Crystal & Symmetry & Method & Result \\
\hline
Cs3Y2I9 & P63/mmc & r2SCAN + SOC & magnitude of the valence-band spin splitting 0.00 meV; valence-band spin-splitting constant 0.00 eV Å; conduction-band spin splitting 0.00 meV; linear spin-splitting coefficient of the conduction band 0.00 eV Å \\
Ti8Pt3Ag & P4/mmm & r2SCAN & DOS at EF 0.53 per eV per atom \\